Computed values

SrGaAs [P3m1, #156] by r2SCAN => directional harmonic mean hole mass ⟨1/m_h*⟩⁻¹ 0.272 m_0
BaZrSb2O8 [P-3m1, #164] by HLE16 (remark: doubtful) => directional harmonic mean hole mass ⟨1/m_h*⟩⁻¹ 3.666 m_0
K2HfF4Cl2 [C2/m, #12] by PBEsol (remark: doubtful) => directional harmonic mean hole mass ⟨1/m_h*⟩⁻¹ 8.261 m_0
MgCuInS3 [Cm, #8] by HISS (remark: doubtful) => directional harmonic mean hole mass ⟨1/m_h*⟩⁻¹ 0.636 m_0
CdHgZn3Te5 [Imm2, #44] by r2SCAN => directional harmonic mean hole mass ⟨1/m_h*⟩⁻¹ 0.186 m_0
MgGa2SeSTe2 [P1, #1] by BEEF-vdW => directional harmonic mean hole mass ⟨1/m_h*⟩⁻¹ 0.334 m_0, Hill shear modulus 17.61 GPa, Young's modulus E in the Hill approximation 44.31 GPa, highest Gamma-point phonon wavenumber of the calculated cell 305.8 cm-1, Poisson's ratio (Hill) 0.258, longitudinal wave velocity of the polycrystalline aggregate 3.546 km/s
SbSeS [Cm, #8] by rev-vdW-DF2 (remark: doubtful) => directional harmonic mean hole mass ⟨1/m_h*⟩⁻¹ 0.377 m_0
Ba4Zr3O10 [I4/mmm, #139] by r²SCAN+rVV10 (remark: doubtful) => directional harmonic mean hole mass ⟨1/m_h*⟩⁻¹ 1.475 m_0